Calculated properties

Zinc incorporated on the palladium sublattice (Zn_Pd) in Ca3Pd4Al4 (I-42m, #121) (1 in every 12 substituted) was studied in DFT (PBEsol), where its mean density of states in a window of roughly ±0.4 eV centred on EF equals 0.463 states/eV per atom.

Indium incorporated on the thallium sublattice (In_Tl) in TlPdF3 (Pm-3m, #221) (1 in every 8 substituted) was studied in HSE06 hybrid DFT, where its mean density of states in a window of roughly ±0.4 eV centred on EF equals 0.230 states/eV per atom.

Ba2IrCuO6 (I4/m, #87) was studied in GAM (remark: not the ground state), where its mean density of states in a window of roughly ±0.4 eV centred on EF equals 0.535 states/eV per atom, its electron spin polarization in an energy window around EF equals 25.43 % and its max. atomic spin moment ms equals 1.311 Bohr magnetons.

Zr12Al5InN6 (P-62m, #189) was studied in HSE06 hybrid DFT, where its mean density of states in a window of roughly ±0.4 eV centred on EF equals 0.288 states/eV per atom.

Within DFT-LDA, lithium incorporated on the magnesium sublattice (Li_Mg) in MgScRh4 (F-43m, #216) (1 in every 4 substituted) is found to have a mean density of states in a window of roughly ±0.4 eV centred on EF of 0.917 states/eV per atom.

Within r2SCAN meta-GGA, Sc2SnN (P63/mmc, #194) is found to have a mean density of states in a window of roughly ±0.4 eV centred on EF of 0.334 states/eV per atom.

Lutetium incorporated on the scandium sublattice (Lu_Sc) in C15 ScIr2 (Fd-3m, #227) (1 in every 8 substituted) was studied in DFT (PBEsol), where its mean density of states in a window of roughly ±0.4 eV centred on EF equals 0.781 states/eV per atom.

Within optB88-vdW, titanium incorporated on the tantalum sublattice (Ti_Ta) (site 2 of 7) in ordered Ta0.9375Nb0.0625 (Cmmm, #65) (1 in every 45 substituted) is found to have a mean density of states in a window of roughly ±0.4 eV centred on EF of 1.383 states/eV per atom.

Ta substituting for Sb in rhombohedral Sb (R-3m) (1 in 54) was studied in DFT (PBEsol), where its mean density of states in a window of roughly ±0.4 eV centred on EF equals 0.335 states/eV per atom.

Within HISS, Ti4CdAg (Pmmn, #59) is found to have a mean density of states in a window of roughly ±0.4 eV centred on EF of 0.520 states/eV per atom.

Palladium incorporated on the nickel sublattice (Pd_Ni) in TaNbNi (Fmmm, #69) (1 in every 12 substituted) was studied in HSE06 hybrid DFT, where its mean density of states in a window of roughly ±0.4 eV centred on EF equals 0.721 states/eV per atom.

Within r2SCAN meta-GGA, lithium incorporated on the magnesium sublattice (Li_Mg) (site 2 of 4) in Mg6CuGa (Amm2, #38) (1 in every 24 substituted) is found to have a mean density of states in a window of roughly ±0.4 eV centred on EF of 0.306 states/eV per atom.